Computed values

DFT (r2SCAN) run on BaZn2Ga (R-3m) finished: nearest neighbours (Zn–Ga) = 2.59 Å, nearest neighbours (Ba–Zn) = 3.48 Å